DFT results

Q: What does DFT-r2SCAN give for a Mo6YbS8(10-11) slab (R-3) (a half layer of Yb termination above S)?
A: The m_loc of the uppermost Yb sites is 0.37 Bohr magnetons.

Q: What does DFT-r2SCAN give for a CoBaOS(100) slab (Cmcm) (CoBaOS termination above CoBaOS)?
A: The m_loc of the uppermost Co sites is 2.07 Bohr magnetons.

Q: What does r2SCAN+U give for the (0001) surface of CoTiWO6 (P-31c) (ending in half a plane of Co over 3 O)?
A: The m_loc of the uppermost Co sites is 2.44 Bohr magnetons.

Task: estimate the r2SCAN+U result for a Fe4BaO7(10-11) slab (P6_3/m) (a half layer of O termination above Ba (out of BaO2), 2 O (out of BaO2), Fe, Fe, O, a half layer of O and Fe).
Answer: m_loc of the uppermost Fe sites 3.54 Bohr magnetons

Task: estimate the DFT-r2SCAN result for a CrDyB4(100) slab (Pbam) (B (out of DyCrB2) termination above B, DyCrB (out of DyCrB2) and B) (remark: 4f moments left out).
Answer: m_loc of the uppermost Cr sites 1.20 Bohr magnetons

Task: estimate the r2SCAN+U result for a NiAgF5(010) slab (C2/c) (a half layer of F termination above 3 F).
Answer: m_loc of the uppermost Ni sites 1.70 Bohr magnetons

Q: What does DFT-r2SCAN give for a Fe3Zr2Si(10-10) slab (P6_3/mmc) (Zr2Fe termination above 2 Fe)?
A: The m_loc of the uppermost Fe sites is 2.90 Bohr magnetons and the m_loc of the uppermost Zr sites is 0.55 Bohr magnetons.

Task: estimate the DFT-r2SCAN result for the (101) surface of LaFe2P2 (I4/mmm) (ending in P over Fe).
Answer: m_loc of the uppermost Fe sites 2.55 Bohr magnetons